Simulation summary

Within HSE06, the (001) surface of alpha-cristobalite SiO2 in P41212 (ending in O over Si, from the bulk band edges) is found to have an electron affinity of 3.29 eV. Experimentally, SiO2 (phase not stated) has an electron affinity of 0.9 eV.
The (110) facet of alpha-CaAlF5 (terminated by F over F and Ca, from the bulk band edges) was studied in r2SCAN, where its electron affinity equals 1.12 eV.
Within HSE06, the (10-17) facet of YI3 in R-3, no. 148 (terminated by I over I and Y, from the bulk band edges) is found to have an electron affinity of 3.28 eV.
Within r2SCAN, the (11-20) facet of Zn2InSbO6 in R3, no. 146 (terminated by O over 2 O, from the bulk band edges) is found to have an electron affinity of 5.60 eV.
The (20-1) facet of V2O3(OH)2 in C2/m, no. 12 (terminated by half a layer of O over H, from the bulk band edges) was studied in HSE06, where its electron affinity equals 5.53 eV.
Within r2SCAN, the (0001) surface of CaAg2(CO3)2 in R-3 (ending in Ag over CO3, from the bulk band edges) is found to have an electron affinity of 3.83 eV.
The (11-2) facet of C3H6N7NaO2 in C2/c, no. 15 (terminated by H (out of Na2H6) over H2O (out of CH2NO2), N (out of HN2), N, C (out of CN2), CN, 2 N (out of CN2), HN (out of HN2), CHNO2 (out of CH2NO2) and Na2H6, from the bulk band edges) was studied in HSE06, where its electron affinity equals 1.75 eV.
The (010) facet of SrNb2O6 in C2/m, no. 12 (terminated by SrNb2O6 over SrNb2O6, from the bulk band edges) was studied in HSE06, where its electron affinity equals 2.56 eV.
The (0001) facet of Ba3Mn2O8 in R-3m, no. 166 (terminated by Ba over 3 O, from the bulk band edges) was studied in HSE06, where its electron affinity equals 1.05 eV.
Within HSE06, the (101) facet of Sr2RhO3 in Immm, no. 71 (terminated by Sr over O, from the bulk band edges) is found to have an electron affinity of 0.98 eV.
The (10-11) facet of 4H-Ge (terminated by Ge over Ge and Ge, from the bulk band edges) was studied in HSE06, where its electron affinity equals 4.00 eV. Experiment gives Ge (diamond, Fd-3m) an electron affinity of 4.13 eV (298 K).
The (0001) facet of LaFeN2 in P3121, no. 152 (terminated by half a layer of La over N, from the bulk band edges) was studied in r2SCAN, where its electron affinity equals 2.12 eV.
Within HSE06, the (001) facet of double perovskite Ca2CrSbO6 (terminated by 2 O over CrSb, from the bulk band edges) is found to have an electron affinity of 2.86 eV.
Within r2SCAN, the (010) surface of RbLiF2 in C2/c (ending in 2 Rb over F, from the bulk band edges) is found to have an electron affinity of -0.87 eV.
Within HSE06, the (0001) surface of BaB2O4 in R-3c (ending in Ba over B3O6, from the bulk band edges) is found to have an electron affinity of 0.24 eV.
Within HSE06, the (100) facet of Y3Si6N11 in P4bm, no. 100 (terminated by N over Si, from the bulk band edges) is found to have an electron affinity of 1.36 eV.
Within HSE06, the (201) facet of K2SeBr6 in P4/mnc, no. 128 (terminated by half a layer of Br over half a layer of Br, half a layer of K2Br2, half a layer of Br, Se, half a layer of Br and K2Br2, from the bulk band edges) is found to have an electron affinity of 4.51 eV.
Within r2SCAN, the (001) facet of BaSm2PtO5 in P4/mbm, no. 127 (terminated by half a layer of O over BaPt, from the bulk band edges) (remark: 4f levels left out) is found to have an electron affinity of 1.67 eV.
The (100) facet of Wadsley–Roth Nb9VO25 (terminated by half a layer of O over NbO2, from the bulk band edges) was studied in HSE06, where its electron affinity equals 4.78 eV.
Within r2SCAN, the (01-12) facet of BaAg6F12 in R-3m, no. 166 (terminated by 2 F (out of AgF2) over Ag (out of AgF2) and 2 F, from the bulk band edges) is found to have an electron affinity of 6.48 eV.
Within HSE06, the (001) facet of PtP2O6 in Pmna, no. 53 (terminated by half a layer of O over 2 O and PtP2, from the bulk band edges) is found to have an electron affinity of 4.31 eV.
The (111) surface of Ca3MgTe4 in P4/mmm (ending in CaTe over CaTe and MgTe, from the bulk band edges) was studied in HSE06, where its electron affinity equals 2.78 eV.
The (101) facet of Mg2ZnTe3 in Cc, no. 9 (terminated by Mg2ZnTe3 over Mg2ZnTe3, from the bulk band edges) was studied in r2SCAN+rVV10, where its electron affinity equals 3.26 eV.
Within HSE06, the (001) facet of Ca3Cu2O5 in Immm, no. 71 (terminated by O over Ca, from the bulk band edges) is found to have an electron affinity of 1.67 eV.